r²SCAN gives a sheet of SnHfS₂Se₂ (remark: doubtful) an ionization energy of 6.43 eV. PBE predicts that PbSiGe₂ in R3m (under biaxial strain of -1% in the (112̄0) plane) has a lattice constant c of 20.91 Å, a density of 5.880 g/cm³, a mean distance to the nearest neighbour of 2.502 Å, a shortest distance from Si to its first shell of neighbours of 2.405 Å, a longest distance from Si to its first shell of neighbours of 2.543 Å and a strain normal to the (11-20) plane of 0.690 %. PBE gives NaKGeF₆ in F4̄3m (under biaxial strain of -1.5% in the (001) plane) a computed smallest direct gap of 5.746 eV. PBEsol predicts that CdHgTe2 in P3m1 (+1% uniaxial strain along [11-20]) has a volume of 34.5 Å³/atom. LDA predicts that a sheet of GaTe (keeping the GaSe lattice) has an electron affinity of 3.71 eV. vdW-DF2 predicts that Pd₆PtCo₇ in P4/mmm (at p = 4 GPa) has a net magnetic moment of 1.09 μB/atom. PBEsol gives Li₅SbO in F4̄3m a density of 2.508 g/cm³, a mean distance to the nearest neighbour of 2.109 Å, a lattice constant a of 7.701 Å and a mean distance from the Sb site to its 16 nearest neighbours of 3.227 Å. LDA gives PbMg in P4/mmm (under biaxial strain of +3.6% in the (001) plane) (remark: doubtful; without LO-TO splitting) a highest zone-center phonon frequency of 168 cm-1. PBE predicts that AlFeBi₂O₆ in P4/mmm (at p = 6 GPa) has a density of states within about 0.2 eV of the Fermi level of 0.305 states/eV per atom and a spin polarisation near the Fermi level of -57.75 %. PBE gives Na₆SbPTe₈ in Amm2 a computed band gap of 0.00 eV. PET-OMAD-S+D3(BJ) (machine-learned potential) gives ordered Hg₀.₅Zn₀.₅S in P3m1 (under biaxial strain of -0.5% in the (101̄0) plane) a volume of 21.3 Å³/atom. SevenNet-l3i5 (machine-learned potential) gives IrCo₃Si₄ in R3 an elastic constant C44 of 62.58 GPa. PBEsol gives CSi2O6 in C222 a density of 2.611 g/cm³, a mean distance to the nearest neighbour of 1.480 Å, a lattice constant a of 4.891 Å, a lattice constant b of 8.127 Å, a lattice constant c of 5.252 Å and a mean distance from the C site to its 4 nearest neighbours of 1.375 Å. LAK predicts that Zr₂SrBaO₆ in P4/mmm (remark: doubtful) has a hole mass (harmonic mean over directions) of 1.250 m_e. PBEsol predicts that MoCrO₆ in P4/mmm (remark: doubtful) has a largest spin moment on one atom of 0.000 μB. PBEsol gives BaSrHfTiO6 in F-43m (remark: without LO-TO splitting) a highest zone-center phonon frequency of 815 cm-1.